Compound, Space group, System, Functional, Remark, Net magnetic moment [μB per atom]
VAlO3, P21/m, "(110) surface plane, 10.4-Å-thick slab", r2SCAN+D3(BJ)-ATM, not the ground state, 0.4
Fe7Co2, P-3m1, "(0001) surface plane, 7.3-Å-thick slab", HSE06, "doubtful: the cells may be in different spin or electronic states, so their differences needn't come from the stated change", 2.7
CoNi, R-3m, "(10-11) surface plane, 8.5-Å-thick slab", HSE06, -, 1.4
FeIr2Pt, I-4m2, "(100) surface plane, 7.6-Å-thick slab", HSE06, -, 1.1
MgTiZn2, -, "(110) thin film, ca. 9 Å thick, outermost magnesium exchanged for silver", r2SCAN, doubtful, 0.1
FeW3, Fm-3m, -, r2SCAN+rVV10, -, 0.5
Gd2CoAl4Ge2, I4/mmm, "(100) surface plane, 4.1-Å-thick slab", r2SCAN+SOC, -, 1.8
Gd3YSc4O12, Pm, -, r2SCAN, -, 1.1
Co2AgAl4, R3m, -, r2SCAN, -, 0.3
Cu2MoBr6, R-3, "2D sheet, 2-layer-thick film", rVV10, -, 0.2
K2AgVCl6, P-3m1, -, PBEsol+SOC, -, 0.2
EuNiSi2, Cmcm, "(001) surface plane, 8.0-Å-thick slab", r2SCAN, not the ground state, 1.7
Mn2AlSi, P4/mmm, "(110) surface plane, 8.1-Å-thick slab", PBEsol, -, 0.9
USiSe, I4/mmm, -, rev-vdW-DF2+SOC, -, 0.4
VNi2Al3, P4/mmm, "(110) surface, 5.9 Å film", r2SCAN, doubtful, 0.2
MnRhCoZn, F-43m, "(110) surface plane, 8.2-Å-thick slab", PBEsol, doubtful, 0.8